Calculated properties

At the r2SCAN+rVV10//rev-vdW-DF2 level, Mo((CH3)3CN)2(N(CH3)2)2 adsorbed on Mo(321) precovered with 1.8 (CH3)3CN per nm² (cell cross-section 1.67 nm^2) (remark: the same calculation in rev-vdW-DF2 missed its lab check on clean surfaces; it may split as it lands; an adsorbed state may be short-lived) shows an adsorption energy penalty vs. the clean surface (positive = weaker binding) of 1.10 eV. At the rev-vdW-DF2 level, the band of the symmetric Ta-N stretch of NH bonded to three Ta (mixed with the skeletal bend at NH bonded to three Ta; 11 modes per cell) on θ-TaN(0001), with a full layer of NH in the places of the next N (supercell cross-section 0.9 nm²) (remark: such values missed their lab check in r2SCAN+rVV10; an idealized termination) shows an intensity-weighted mean harmonic frequency of 586 cm-1.